First-principles data

crystal  theory  activation barrier from the adsorbed reactant [eV]
the reaction CH2CHCCH2O* → CHCHCCH2O* + H* on Ru(10-15)  RPBE//rev-vdW-DF2  0.41